Calculated properties

At the r2SCAN+rVV10 level, a free-standing (001) slab of monoclinic (P21/c) Hf0.5Zr0.5O2 with 6 cation layers (Hf and Zr on alternating planes, each surface covered with 3 H2O per 27 Å² cell) (remark: not checked against measurements; some molecules are loosely bound and turn easily; sensitive to the arrangement of H) shows an average net cation charge from Bader analysis in cation layer 1, counted from the termination with the higher vacuum level of 2.68 e, an average net cation charge from Bader analysis in cation layer 2, counted from the termination with the higher vacuum level of 2.66 e, an average net cation charge from Bader analysis in cation layer 3, counted from the termination with the higher vacuum level of 2.66 e, an average net cation charge from Bader analysis in cation layer 4, counted from the termination with the higher vacuum level of 2.66 e, an average net cation charge from Bader analysis in cation layer 5, counted from the termination with the higher vacuum level of 2.66 e and an average net cation charge from Bader analysis in cation layer 6, counted from the termination with the higher vacuum level of 2.66 e.